formula; system; theory; remark; areal density of contacts between oxygen in the film and vanadium in the electrode [per nm²]; shortest O(film)–V(electrode) distance [Å]; average O(film)–V(electrode) contact distance [Å]; areal density of contacts between zirconium in the film and vanadium in the electrode [per nm²]; shortest Zr(film)–V(electrode) distance [Å]; average Zr(film)–V(electrode) contact distance [Å]
shorted FeCAP made of (001)-oriented Pca21 ZrO2 and (111)-oriented, vanadium-terminated VN electrodes; 8 cation planes thick, rock-salt VN strained to fit the film, abrupt single-domain model, polarization counted from cubic fluorite, at the interface that the polarization points away from; r²SCAN+rVV10; "not checked against measurements; the electrode is strained by up to 5.0%"; 22.5; 1.97; 2.17; 23.8; 2.83; 3.37